Task: estimate the r2SCAN+D3(BJ)-ATM result for the Ag$_{6}$Al (001) surface in C2/m (6.3 Å thin film).
Answer: vacuum work function 4.09 eV